DFT results

Q: What does B2GP-PLYP-D3(BJ)//ωB97X-D3(BJ) give for gaseous Ir(O2CH) (name: (formato)iridium) (remark: not checked against measurements; a ground state's spin is unsure)?
A: The ionization energy without geometry relaxation is 8.67 eV, the adiabatic ionization energy is 8.09 eV and the electron affinity at the fixed neutral geometry is 1.45 eV.